the gas-phase dissociative electron attachment e⁻ + PtOBr → PtBr⁻ + O was studied in ωB97M-V//ωB97X-D3(BJ) (remark: not checked against measurements; includes a large, rough spin-orbit shift; a ground state's spin is unsure; spin-contaminated), where its reaction threshold energy from thermochemistry at 0 K equals 1.49 eV.

Within r2SCAN on r2SCAN+rVV10 geometries, a surface Cu atom (bonded to 9 Cu, and to Br of the adsorbate; level with the adsorbate-free surface's top heavy atom; one of 10 alike) beside reacted GeBr4 (split into Br2Ge (on Cu) and 2 × Br (on Cu)) on adsorbate-free Cu (111) facet (coverage 1.14 × 10¹⁴ cm⁻²) (remark: other products may be lower) is found to have a Bader charge on Cu in the ground state of 0.06 e, a Bader charge on core-ionised Cu, counting the hole's positive charge of 0.55 e and a range of initial-state Cu 2p3/2 core-level shifts among like atoms (max − min) of 0.10 eV.

Within DFT (r2SCAN), one added water molecule (whole or as two hydroxyls) in amorphous In-Zn oxide (In:Zn = 1:2) (remark: a learned potential made the glass; not checked against measurements, and a related check on crystals missed) is found to have a standard deviation over sites beside voids of the energy as two hydroxyls less that as the whole molecule of 0.39 eV.

the reaction SiHFClBr(g) + e⁻ → SiHFBr⁻(g) + Cl(g) was studied in PBE0-D3(BJ)//ωB97X-D3(BJ) (remark: not checked against measurements), where its reaction threshold energy from thermochemistry at 0 K equals 2.61 eV.

The reaction O-SiH2(NHtBu)* + NH3 → O-SiH2(NH2)* + tBuNH2 (co-reactant's ligand exchange; following O-H* + SiH2(NHtBu)2 → O-SiH2(NHtBu)* + tBuNH2; the grafted Si is bonded to one O of the surface) on α-cristobalite SiO2(101) with single silanols (one OH per surface Si) at 4.9 per nm² (surface cell area 1.63 nm²) was studied in ωB97M-V//r2SCAN+rVV10 with a CCSD(T) cluster correction (remark: r2SCAN+rVV10 missed its lab check on barriers; a higher saddle may lie on the way; a lower path may exist; the by-product is still bonded), where its reverse activation barrier measured from the adsorbed final state equals 0.30 eV.

A Ga atom (neighbours O at 1.80, 1.82 and 1.95 Å; H at 1.59 Å; nearest metal Zn at 3.00 Å; 1.59 Å from the defect) at an O vacancy holding one H (charge -1; as H on metal; the missing O was bonded to 1 Ga and 2 Zn; nearest metals Ga at 1.8 Å, Zn at 2.1 Å, Zn at 2.6 Å, In at 2.9 Å and Ga at 3.1 Å) in underdense amorphous InGaZnO4 of density 5.53 g/cm³ was studied in DFT (r2SCAN) (remark: such values missed their lab check; a learned potential made the glass; the structure isn't a minimum in HSE06; it may ionize in a larger cell; metals trap two of the electrons, and in HSE06 such forms are almost never as stable as charge +1; includes a lasting rearrangement of the glass), where its quadrupole interaction constant C_Q of the ⁷¹Ga nucleus equals 17.6 MHz and its EFG asymmetry parameter η equals 0.28.

Within ωB97M-V/SMD//B3LYP-D4 with 12 explicit outer waters plus a DLPNO-CCSD(T) correction found without them, [Sb(OH)4]⁻ + C2H5NO2 = [Sb(C2H4NO2)(OH)3]⁻ + H2O (aqueous) (ligand, in any protonation state: glycinate) (remark: not checked against measurements, and ωB97M-V/SMD's mean absolute error on binding constants is 1.8 log units) is found to have a log Keq at 25 °C of 1.9.

Within r2SCAN+rVV10, BCl3 on the Si0.5Ge0.5(100) surface bearing OH on Si and H on Ge of every dimer in the alternate-side configuration (not dissociated, surface concentration 0.82E14 cm-2) (remark: not checked against measurements; one random arrangement of the alloy) is found to have an E_slab+ads − E_slab − E_ads,free of -0.89 eV.